Simulation summary

Formula, Space group, System, Method, Result
GdLaNi7, R-3m, -, PBE+U, a 5.015 angstrom; lattice constant c 36.33 angstrom
AlAs2I2V, Cm, -3% strain applied along the [010] axis, PBE+D3(BJ), a 14.96 angstrom; b-axis lattice constant 3.581 angstrom; lattice constant c 6.044 angstrom; D_calc 5.266 g/cm^3; mean nearest-neighbor separation 2.561 angstrom; shortest As–neighbor distance in the first coordination shell 2.437 angstrom
AsNb3P2, C2, under biaxial strain of +0.8% in the (001) plane, r2SCAN, a 4.816 angstrom; b-axis lattice constant 11.63 angstrom; lattice constant c 7.518 angstrom; D_calc 6.900 g/cm^3; mean nearest-neighbor separation 2.549 angstrom; shortest P–neighbor distance in the first coordination shell 2.530 angstrom
NbO4Ti, P4/mmm, -, PBEsol, a 3.445 angstrom; lattice constant c 4.869 angstrom; D_calc 5.883 g/cm^3; mean nearest-neighbor separation 2.108 angstrom; shortest Nb–neighbor distance in the first coordination shell 2.112 angstrom; distance from niobium to the furthest atom in its first coordination sphere 2.112 angstrom